{"compound": "ordered Ba0.5Ca1.5SnSb2", "space_group": "C2", "system": "at 1 GPa", "method": "hybrid DFT (HSE06)", "average DOS within approximately ±0.2 eV of the Fermi level [states/eV per atom]": 0.264}
{"compound": "Al2LaPd2", "space_group": "P4/nmm", "method": "optPBE-vdW", "volume per atom [Å³ per atom]": 20}